Computed values

Sr<sub>2</sub>GeSbAs in P2<sub>1</sub>/m, #11 was studied in r²SCAN+rVV10, where its colour parameter L* equals 66, its CIE 1976 a* coordinate equals 1, its CIELAB b* equals -3 and its CIELAB chroma C* equals 3.

K<sub>3</sub>CePu<sub>2</sub>O<sub>9</sub> in Cm, #8 was studied in r²SCAN shifted to the HSE06 gap, where its long-wavelength refractive index equals 2.20, its ε<sub>∞</sub> equals 4.85, its refractive index n (λ = 589 nm) equals 2.68, its optical birefringence (λ → ∞) equals 0.148, its Δn at 589 nm equals 0.769 and its direct optical absorption onset E<sub>onset</sub> at 1 μm⁻¹ equals 2.17 eV.

Within HSE06 hybrid DFT, RbMoH<sub>2</sub>Cl<sub>8</sub> in P-1, #2 is found to have a largest unsigned sphere-projected magnetic moment among molybdenum sites of 0.70 μ_B.

CaBi<sub>2</sub>O<sub>4</sub> in Imma, #74 was studied in r²SCAN shifted to the HSE06 gap with spin–orbit coupling, where its computed absorption onset energy minus bandgap equals 0.28 eV, its direct optical absorption onset E<sub>onset</sub> at 10 μm⁻¹ equals 2.55 eV, its direct absorption coefficient at 589 nm equals 0.00 per μm and its ideal solar conversion efficiency of a 0.5 micron thick PV cell without phonon-assisted absorption equals 15.0 %.